normal spinel magnesium orthotitanate, neutral O vacancy, O-rich by r2SCAN -> formation enthalpy 6.92 eV
orthorhombic Gd<sub>3</sub>Pt<sub>4</sub>Zn<sub>4</sub> (No. 71), neutral Zn vacancy, Zn-rich by r2SCAN -> formation enthalpy 1.41 eV
Zr3ZnN (Cmcm), neutral N vacancy, N-rich by r2SCAN -> formation enthalpy 4.97 eV
trigonal InSbSi<sub>2</sub>Te<sub>6</sub> (No. 149), neutral In vacancy, In-rich by r2SCAN+rVV10 -> formation enthalpy 2.67 eV
tetragonal ordered Mg<sub>0.75</sub>Cd<sub>0.25</sub>S (No. 121), neutral Cd vacancy, Cd-rich by r2SCAN+rVV10 -> formation enthalpy 5.13 eV
tetragonal Ba<sub>2</sub>NbO<sub>4</sub> (No. 139), neutral O vacancy, O-rich by r2SCAN -> formation enthalpy 6.30 eV
triclinic FeMnO<sub>6</sub>Ti<sub>2</sub> (No. 1), neutral O vacancy, O-rich by r2SCAN -> formation enthalpy 5.56 eV
orthorhombic Hf<sub>3</sub>NZn (No. 63), neutral N vacancy, N-rich by r2SCAN -> formation enthalpy 4.81 eV
trigonal O<sub>14</sub>Ru<sub>3</sub>Sr<sub>6</sub> (No. 143), neutral O vacancy, O-rich by r2SCAN -> formation enthalpy 2.25 eV
Ca2PdO3 (Immm), neutral O vacancy, O-rich by r2SCAN -> formation enthalpy 2.64 eV
orthorhombic lithium orthogermanate (No. 63), neutral O vacancy, O-rich by HSE06 -> formation enthalpy 4.58 eV
tetragonal ordered Ga<sub>0.5</sub>Al<sub>0.5</sub>Sb (No. 122), neutral Ga vacancy, Ga-rich by r2SCAN+rVV10 -> formation enthalpy 2.70 eV
monoclinic ordered Sc<sub>0.125</sub>Al<sub>0.875</sub>N (No. 8), neutral N vacancy, N-rich by r2SCAN -> formation enthalpy 5.15 eV
tetragonal O<sub>6</sub>ReSr<sub>2</sub>Zn (No. 87), neutral O vacancy, O-rich by r2SCAN -> formation enthalpy 4.41 eV
monoclinic GeSc<sub>2</sub>Te<sub>4</sub> (No. 12), neutral Ge vacancy, Ge-rich by r2SCAN+rVV10 -> formation enthalpy 0.10 eV
rhombohedral Mg<sub>2</sub>MnO<sub>6</sub>W (No. 146), neutral O vacancy, O-rich by r2SCAN+U -> formation enthalpy 5.74 eV
tetragonal Mg<sub>3</sub>Pt<sub>2</sub>Sc<sub>3</sub> (No. 123), neutral Mg vacancy, Mg-rich by r2SCAN -> formation enthalpy 0.96 eV
monoclinic CaHf<sub>4</sub>N<sub>6</sub> (No. 12), neutral N vacancy, N-rich by r2SCAN -> formation enthalpy 3.46 eV
AgZn2GaSe4 (I-42m), neutral Ga vacancy, Ga-rich by r2SCAN -> formation enthalpy 4.00 eV
thortveitite-type scandium pyrogermanate, neutral O vacancy, O-rich by HSE06 -> formation enthalpy 2.99 eV
Pt2Se3 (R-3m), neutral Se vacancy, Se-rich by r2SCAN+rVV10 -> formation enthalpy 2.07 eV
monoclinic PtSbSn (No. 10), neutral Sb vacancy, Sb-rich by PBEsol -> formation enthalpy 2.88 eV
CuInSiTe4 (I-4), neutral Te vacancy, Te-rich by r2SCAN -> formation enthalpy 1.89 eV
rhombohedral AlBiO<sub>3</sub> (No. 161), neutral O vacancy, O-rich by r2SCAN -> formation enthalpy 5.18 eV